Computed values

TaMnTe2 (space group P21/c, No. 14) by rVV10 → volume 23.6 Å3/atom
Zn4C4PN7 (space group P1, No. 1) by HSE06 → volume 14.6 Å3/atom
Sc3CuZn2CdSi2 (space group Amm2, No. 38) by vdW-DF-cx → volume 16.7 Å3/atom
K2IrO4 (space group C2/m, No. 12) by PBEsol → volume 14.5 Å3/atom
LaOAt (space group P4/nmm, No. 129) by HSE06+D3 → volume 28.2 Å3/atom
YCuIn (space group P-62m, No. 189) by PBEsol → volume 20.3 Å3/atom
Ag2BiSbSe4 (space group Imma, No. 74) by r²SCAN → volume 24.4 Å3/atom
In2Sn2O7 (space group C2/m, No. 12) by PBEsol → volume 14.9 Å3/atom